| crystal | symmetry | functional | elastic stiffness c44 [GPa] | Poisson's ratio νH in the Hill approximation | vL (polycrystal) [km s⁻¹] | polycrystalline transverse sound velocity [km s⁻¹] | elastic Debye temperature θD [K] |
|---|---|---|---|---|---|---|---|
| Ga2SbBi | P-4m2 | PET-OMAD-S (machine-learned potential) | 28.29 | 0.292 | 3.297 | 1.787 | 191.0 |